Computed values

r²SCAN+rVV10 predicts that W(CO)₆ on clean InP(110) (coverage 0.68 × 10¹⁴ cm⁻², molecular state) has a distortion energy of the surface on adsorption of 0.01 eV, a deformation energy of the adsorbate of 0.02 eV, an interaction term of the adsorption energy, with adsorbate and surface in their deformed geometries of -0.69 eV and an E_ads,nl (nonlocal dispersion part of the adsorption energy) of -0.37 eV. r²SCAN+rVV10 predicts that N2 adsorbed on fluorinated bixbyite Y2O3(111), with 3.1 bridging F per nm² (coverage 0.52 per nm², intact) has a distortion energy of the surface on adsorption of 0.01 eV, a deformation energy of the adsorbate of 0.00 eV, an interaction term of the adsorption energy, with adsorbate and surface in their deformed geometries of -0.31 eV, an E_ads,nl (nonlocal dispersion part of the adsorption energy) of -0.09 eV, a ΔZPE of adsorption of 0.03 eV and a maximum adsorbate vibrational wavenumber (harmonic approximation) of 2432 cm-1. r²SCAN+rVV10 gives MoO₂Cl₂ on AlN(0001), top Al atoms three-quarters OH-terminated and one-quarter H₂O-terminated (coverage 1.00 × 10¹⁴ cm⁻², molecular state) (remark: the slab has an unscreened polarization field; the surface is metastable, as it has a lower form) a distortion energy of the surface on adsorption of 0.89 eV, a deformation energy of the adsorbate of 1.03 eV, an interaction term of the adsorption energy, with adsorbate and surface in their deformed geometries of -2.87 eV, an E_ads,nl (nonlocal dispersion part of the adsorption energy) of -0.37 eV, a ΔZPE of adsorption of 0.03 eV and a maximum adsorbate vibrational wavenumber (harmonic approximation) of 988 cm-1. r²SCAN+rVV10 gives SiMe4 adsorbed on Si(111), with one Cl on each top Si atom (coverage 0.87 × 10¹⁴ cm⁻², molecular state) a distortion energy of the surface on adsorption of 0.00 eV, a deformation energy of the adsorbate of 0.00 eV, an interaction term of the adsorption energy, with adsorbate and surface in their deformed geometries of -0.29 eV and an E_ads,nl (nonlocal dispersion part of the adsorption energy) of -0.22 eV. r²SCAN+rVV10 gives adsorbed MoCl₅ on bare Pt(111) (coverage 0.94 × 10¹⁴ cm⁻², molecular state) a distortion energy of the surface on adsorption of 0.32 eV, a deformation energy of the adsorbate of 2.20 eV, an interaction term of the adsorption energy, with adsorbate and surface in their deformed geometries of -5.79 eV, an E_ads,nl (nonlocal dispersion part of the adsorption energy) of -0.94 eV, a ΔZPE of adsorption of 0.01 eV and a maximum adsorbate vibrational wavenumber (harmonic approximation) of 367 cm-1. r²SCAN+rVV10 gives adsorption structure of SiH₃(NiPr₂) on bare, non-hydroxylated β-Si₃N₄(0001) (coverage 0.67 × 10¹⁴ cm⁻², molecular state) (remark: the surface is metastable, as it has a lower form; at best metastable, as a reacted form is lower in r2SCAN+rVV10) a distortion energy of the surface on adsorption of 0.22 eV, a deformation energy of the adsorbate of 0.44 eV, an interaction term of the adsorption energy, with adsorbate and surface in their deformed geometries of -2.45 eV and an E_ads,nl (nonlocal dispersion part of the adsorption energy) of -0.58 eV. r²SCAN+rVV10 gives CF₂ on H-terminated GaN(0001) with 0.75 ML H relative to the top-layer Ga atoms (coverage 0.95 × 10¹⁴ cm⁻², molecular state) (remark: the slab has an unscreened polarization field; at best metastable, as a reacted form is lower in r2SCAN+rVV10) a distortion energy of the surface on adsorption of 0.25 eV, a deformation energy of the adsorbate of 0.09 eV, an interaction term of the adsorption energy, with adsorbate and surface in their deformed geometries of -1.64 eV, an E_ads,nl (nonlocal dispersion part of the adsorption energy) of -0.20 eV, a ΔZPE of adsorption of 0.08 eV and a maximum adsorbate vibrational wavenumber (harmonic approximation) of 1330 cm-1. r²SCAN+rVV10 gives AlEt3 adsorbed on θ-TaN(0001), with a full layer of NH in the places of the next N (coverage 1.12 × 10¹⁴ cm⁻², molecular state) (remark: an idealized termination) a distortion energy of the surface on adsorption of 0.82 eV, a deformation energy of the adsorbate of 0.84 eV, an interaction term of the adsorption energy, with adsorbate and surface in their deformed geometries of -2.70 eV and an E_ads,nl (nonlocal dispersion part of the adsorption energy) of -0.70 eV.